First-principles data

| formula | system | functional | remark | impurity segregation energy at its preferred segregation site, relative to its preferred site in bulk ruthenium (negative if bound) [eV] |
|---|---|---|---|---|
| Ni at the (10-11)[1-210] symmetric tilt grain boundary in hcp Ru | solute coverage 1.52 atoms/nm² | RPBE | the same calculation in r2SCAN missed its lab check | -0.42 |